First-principles data

When C1 Li1 Sc2 Sn1 (P4/mmm) is calculated with DFT-HSE06, the calculated energy gap is 0.00 eV.
We ran PBEsol+D3(BJ) on ordered Cd0.25Hg0.75S (R3m) (+2.4% strain applied along the [1-100] axis) and found that its calculated energy gap is 0.00 eV.
When Ga1 Nb6 Pd1 (P-3) is calculated with DFT-PBEsol, the calculated energy gap is 0.00 eV.
We ran DFT-HSE06 on Bi1 In4 S3 (I4/mmm) (under 6 GPa pressure) and found that its calculated energy gap is 0.00 eV.
We ran vdW-DF on YCrO3 (Pnma) (+0.8% uniaxial strain along [100]) (remark: not the ground state) and found that its calculated energy gap is 1.24 eV.
When Fe3 O9 Sc1 Sr2 (P-3m1) is calculated with PBEsol+DMFT, the calculated energy gap is 0.00 eV.
When Au1 Ir1 Zr2 (Pmc21) is calculated with DFT-r2SCAN, the calculated energy gap is 0.00 eV.
We ran MGGAC on ordered Cs2CaCl2I0.5Br1.5 (Amm2) (-1% strain applied along the [010] axis) and found that its calculated energy gap is 5.93 eV.
We ran DFT-HSE06 on As6 Bi1 K3 Se12 (P-3) (-1% strain applied along the [1-100] axis) and found that its calculated energy gap is 2.18 eV.
When S1 Sb4 Sc5 (I4/m) is calculated with HSEsol, the calculated energy gap is 0.00 eV.
We ran r2SCAN+D3(BJ) on UO2Br (Cmcm) (+0.8% uniaxial strain along [100]) and found that its calculated energy gap is 0.35 eV.
When C26H20N2O4Te4 (C2/c) is calculated with HSE06+D3(BJ), the calculated energy gap is 1.16 eV.